With r2SCAN meta-GGA, we obtain for a (110)-cut slab of Hf2Au3 (thickness ≈ 7 Å) a work function of 4.39 eV.
Calculations on V2NiCu (110) (P4/mmm) (film thickness 5.3 Å) with DFT-LDA yield a work function of 4.50 eV.
With DFT (PBEsol), we obtain for CoPt2Pd2 (110) (I4/mmm) (film thickness 5.7 Å) a work function of 5.28 eV.
Calculations on TiTaAl2C4 (010) (C2/m) (film thickness 4.6 Å) with r2SCAN meta-GGA yield a work function of 4.55 eV.
With DFT (PBEsol), we obtain for ZrAu2Ga (110) (Fm-3m) (film thickness 11.6 Å) a work function of 4.68 eV.
Calculations on a (100)-cut slab of SrAg2GaSi (thickness: approx. 9 Å, indexing: ordered cell, substitution: Pd for outermost Ag) with r2SCAN meta-GGA yield a work function of 3.57 eV.
Calculations on PdNiSn4 (101) (P4/mmm) (film thickness 14.6 Å) with HSE06 hybrid DFT yield a work function of 4.25 eV.
Calculations on MoNi2Si3 (11-20) (R3m) (film thickness 3.7 Å) with DFT (PBEsol) yield a work function of 4.70 eV.
With r2SCAN meta-GGA, we obtain for the (100) surface of ScPd5Ag2 (I4/mmm) (9.9 Å film) a work function of 4.51 eV.
With HSE06 hybrid DFT, we obtain for PtCu2Al2 (11-20) (P3m1) (film thickness 8.1 Å) a work function of 4.68 eV.
With r2SCAN meta-GGA, we obtain for the (100) surface of YRuSi (P4/nmm) (6.2 Å film) a work function of 3.75 eV.
With DFT (PBEsol), we obtain for a (100)-cut slab of BaCaZn (thickness: approx. 14 Å, indexing: ordered cell, substitution: Sr for outermost Ca) a work function of 2.75 eV.